According to PBE+D3(BJ), Ga4Te3S (P3m1) (remark: doubtful) has a conduction-band effective mass of 0.19 m0.

At the PBE level, KBiTe₂ (R3̄m) (+0.8% isotropic strain within the (0001) plane) shows a conduction-band effective mass of 0.15 m0.

According to revTPSS, BaSrTi₂O₆ (Pm) (ε_[100] = +3%, uniaxial) has a conduction-band effective mass of 0.68 m0.

At the rVV10 level, WMo3S3Te5 (Cm) (+2.4% shear strain between [010] and [001]) shows a conduction-band effective mass of 0.64 m0.

According to rev-vdW-DF2, SnPbSSe (Pm) (ε_[010] = -2.25%, uniaxial) has a conduction-band effective mass of 0.17 m0.

According to rev-vdW-DF2, ScGe₂SbTe₅ (P3m1) has a conduction-band effective mass of 0.30 m0.

At the PBEsol level, RbSbF6 (R-3) (on the lattice of RbAsF6) shows a conduction-band effective mass of 0.83 m0.

According to PBE, LaScAl₂O₆ (Imm2) has a conduction-band effective mass of 1.74 m0.

According to PBE, K2La2Ti3O10 (I4/mmm) (-0.8% biaxial strain in the (110) plane) has a conduction-band effective mass of 0.63 m0.

At the PBE level, SrPbTi2O6 (Imm2) (-1.5% uniaxial strain along [001]) shows a conduction-band effective mass of 0.77 m0.

At the PBE level, BaSrHf₂O₆ (P4/mmm) (+0.8% isotropic strain within the (001) plane) shows a conduction-band effective mass of 0.49 m0.

At the r2SCAN level, Sc₂TaVO₈ (I4̄) (-3% isotropic strain within the (001) plane) shows a conduction-band effective mass of 3.42 m0.

At the PBEsol+D3(BJ) level, AlBN₂ (P3m1) (ε_[112̄0] = -1%, uniaxial) shows a conduction-band effective mass of 0.49 m0.

At the PBE level, ZnAl6SnN8 (Pm) (-4.5% uniaxial strain along [010]) shows a conduction-band effective mass of 0.27 m0.

At the r2SCAN level, LuScSi₂O₇ (C2) (+3.6% isotropic strain within the (100) plane) shows a conduction-band effective mass of 2.58 m0.

At the PBE+D3 level, SiO₂ (Ima2) (+1.5% biaxial strain in (001), no Poisson relaxation) shows a conduction-band effective mass of 0.60 m0. Experimentally, SiO2 (amorphous) has an electron mass of 0.5 m_e (film, tunnelling effective mass, thermally grown thin oxide, Fowler-Nordheim tunnelling).

According to WC, InGaAl₂O₆ (R3) (+1.2% isotropic strain within the (0001) plane) has a conduction-band effective mass of 0.27 m0.

According to PBE, InCrO3 (Pna21) (+2.4% biaxial strain in the (100) plane) (remark: doubtful: the result may have an error that comes from the set-up or the analysis) has a conduction-band effective mass of 0.36 m0.

According to LDA, Ba₃MgNb₂O₉ (P3̄m1) (ε_[0001] = -2.4%, uniaxial) has a conduction-band effective mass of 0.69 m0.

At the LDA level, Na₆SbAsO₈ (P23) shows a conduction-band effective mass of 0.43 m0.

According to r2SCAN, a sheet of InGa5Te6 (+1.2% biaxial strain in its plane) has a conduction-band effective mass of 0.30 m0.

According to r²SCAN+D3(BJ), Sc2InGaO6 (R3) (+3% uniaxial strain along [1-100]) has a conduction-band effective mass of 0.44 m0.

According to LDA, KCuO (I4/mmm) has a conduction-band effective mass of 0.54 m0.

According to revPBE+D3, SnGeO4 (P21/c) (+0.5% biaxial strain in the (001) plane) has a conduction-band effective mass of 0.17 m0.